Co5Ni3 (space group Cmmm, No. 65) by DFT (r2SCAN) → net magnetization 1.41 Bohr magnetons per atom
Hf2Ti2SSe7 (space group P3m1, No. 156), Sc substitutional on Ti (site 2 of 2), Sc doping level: 25% by DFT (r2SCAN) (remark: doubtful: the average over energy may be far from the value at the Fermi level itself, and can even change the other way) → average DOS within approximately ±0.4 eV of the Fermi level 0.207 states/eV per atom
NiMoO4 (space group Cmcm, No. 63), (110) facet, t_film = 4.7 Å by DFT-PBEsol → largest atomic spin magnetic moment 1.475 μB
B4PAsBiSb (space group Pm, No. 6) by hybrid DFT (HSE06) → heat of formation 0.28 eV/atom
Hf2Ti4In3 (space group C2/m, No. 12), neutral interstitial O atom, 27 atoms per supercell, pure elements as reference by MACE-MPA-0 (machine-learned potential) → formation enthalpy -4.83 eV
SrCa4O5 (space group C2/m, No. 12), S substitutional on O (next to 4 Ca and 2 Sr), substituted fraction x = 1/15 by SevenNet-0 (machine-learned potential) → ΔE_sub 2.97 eV
Ru3CuAl6 (space group Amm2, No. 38), (010) facet, t_film = 8.7 Å by DFT-PBEsol → E_vac − E_F 4.70 eV
Ir4Co, (0001) film, about 11 Å thick ({111} on the underlying cubic axes) by DFT (r2SCAN) → E_vac − E_F 5.54 eV